Simulation summary

Q: What does r²SCAN+rVV10 give for a freestanding (111)-oriented HfO2 thin film 5 cation layers thick, cut from the ferroelectric orthorhombic Pca2_1 phase (polar axis ∥ c, double-sided H2O adsorption at 3 per 45 Å² per face) (remark: not checked against measurements; sensitive to the arrangement of H)?
A: The vacuum level of the positively polarized surface relative to the negatively polarized surface is -2.10 eV and the ionization energy shift with respect to the bare film (referenced to the bulk band edge, average of both faces) is -0.84 eV.